DFT results

With r2SCAN+U, we obtain for monoclinic Co3(SeO4)(OH)5 (space group #8) a theoretical Eg of 2.41 eV.

With HSE06, we obtain for Cs2NaLi2I5 (space group C2/m) a theoretical Eg of 4.99 eV.

Calculations on NS2O2 (space group Cm) with r2SCAN+D4 yield a theoretical Eg of 1.62 eV.

With HSE06, we obtain for monoclinic Rb2AgVCl6 (space group #12) a theoretical Eg of 2.57 eV.